DFT results

PBEsol on HSE06 geometries run on α-Al2O3 (R-3c), Hf on Al's site next to a vacancy of Al, charge +1, spin 3/2, about C1 symmetry, nucleus: Al with 6 O at 1.83 to 1.96 Å, 3.71 Å from the atom with the most spin (remark: the ground state is unsure) finished: ²⁷Al quadrupolar coupling constant = -2.68 MHz, integrated spin magnetization in the atom's Voronoi volume = -0.007 electrons